First-principles data

DFT-PBEsol predicts that Zn4P2BrCl (space group No. 82) has a bulk modulus of 49 GPa.
GW (G0W0@r2SCAN) gives W2RuSe4 (space group No. 2) a calculated smallest direct gap of 1.255 eV.
DFT-r2SCAN predicts that the (010) surface of Cd5ZnO6 (space group C2/m) (14.7 Å film) has a mean distance to the nearest neighbour of 2.222 Å, a distance between the film's outermost nuclei of 12.99 Å and a shortest distance between two atoms of 2.060 Å.
DFT (LDA) gives a Zn dopant on a Co site (site 5 of 5) in Co5Ag3 (space group No. 156) (5% Zn) (remark: doubtful: the cells may differ in a second way, such as a distortion that only some of them made, so their differences needn't come from the stated change) a density of states within about 0.4 eV of the Fermi level of 0.966 states/eV per atom, a spin polarisation near the Fermi level of -61.77 %, a net spin moment of the cell of 30.69 μB and a largest spin moment on one atom of 1.685 μB.
DFT-PBEsol gives neutral antisite N on the Ga sublattice in Sr2RuGaN (space group No. 123) (30-atom cell) a density of states within about 0.4 eV of the Fermi level of 0.520 states/eV per atom.
DFT-r2SCAN gives HfZrSn (space group No. 129) a density of states within about 0.4 eV of the Fermi level of 0.744 states/eV per atom.
N12-SX gives a (11-20) slab of ordered In0.25Al0.75As (space group No. 156) (8.2 Å film) an electron affinity of 3.35 eV.
DFT-HSE06 gives a (100) slab of MoIr8 (space group No. 139) (8.1 Å film) (remark: doubtful: it includes the strain energy of another functional's geometry) a surface energy of 3.37 J/m².